Simulation summary

wurtzite CuCl(11-20) slab [P6_3mc, hexagonal], thickness t = 3.8 Å; PW91; electron affinity χ: 2.91 eV
Ba2LaTaO6 [C2/m], (010) surface, 6.0 Å film; SevenNet-0 (machine-learned potential); γ_surf: 0.81 J/m^2
O4 Re1 W1, ultrathin sheet; GGA-PBE; DOS within ~0.4 eV of E_F: 0.374 states/eV per atom
Hf1 O8 Ti3 [I-42m, tetragonal]; SevenNet-l3i5 (machine-learned potential); formation enthalpy: -3.07 eV per atom